DFT results

Compound	Symmetry	System	Theory	Remark	Result
ordered Hf0.5Zr0.5O2	Pc, No. 7	N-on-O substitution (NO), O position, neighbour shell 2 Hf + 1 Zr averaging 2.11 Å, spin moment 1 μB at q = +2, 0 μB at q = +1, metastable at q = +2	r2SCAN	such values missed their lab check	free-to-bound emission linewidth at 0 K (electron capture in charge state +2) 0.55 eV
4H-SiC	-	complex formed by a P-on-Si substitution and a C vacancy (PSi–VC), Si on h and C on k, m = 0 μB at charge +3, m = 1 μB at charge +2, q = +2 in a metastable configuration	r2SCAN	the pair isn't bound at some charges; such values missed their lab check	free-to-bound emission linewidth at 0 K (electron capture in charge state +3) 0.36 eV
cubic BN	-	N vacancy (VN), net magnetization 1 μB (q = 0), 0 μB (q = -1)	DD-r2SCAN	a lower electronic state was found; such values missed their lab check	emission bandwidth at 0 K for hole capture by a center of charge -1 0.90 eV
baddeleyite (ZrO2)	-	Pd-on-Zr substitution (PdZr), net magnetization 0 μB (q = 0), 1 μB (q = -1)	HISS	such values missed their lab check	free-to-bound emission linewidth at 0 K (electron capture in charge state 0) 0.67 eV
cubic diamond (C)	-	Au at a substitutional site (AuC), net magnetization 2 μB (q = -1), 1 μB (q = -2)	DD-r2SCAN	such values missed their lab check	free-to-bound emission linewidth at 0 K (electron capture in charge state -1) 0.15 eV; emission bandwidth at 0 K for hole capture by a center of charge -2 0.16 eV
hexagonal La2O3	P-3m1, No. 164	Ge-on-La substitution (GeLa), net magnetization 0 μB (q = -1), 1 μB (q = -2)	HSE06	one charge is never the lowest (negative U); one vibration describes it poorly; the host also self-traps holes; such values missed their lab check	emission bandwidth at 0 K for hole capture by a center of charge -2 0.41 eV
AlN	-	complex formed by a S-on-N substitution and an Al vacancy (SN–VAl), net magnetization 3 μB (q = +1), 2 μB (q = 0)	HSE06	the spin is unsure; such values missed their lab check	emission bandwidth at 0 K for hole capture by a center of charge 0 0.56 eV
monoclinic InGaZnO4	P2/m, No. 10	complex formed by a Sn-on-In substitution and a W-on-In substitution (SnIn–WIn), cation-ordered, two In sites, one 6-fold O-coordinated at a mean 2.19 Å, the other 6-fold O-coordinated at a mean 2.19 Å, total moment 1 μB (charge +3) and 2 μB (charge +2), metastable at charge +2	HISS	the pair isn't bound at some charges; such values missed their lab check	emission bandwidth at 0 K for hole capture by a center of charge +2 0.54 eV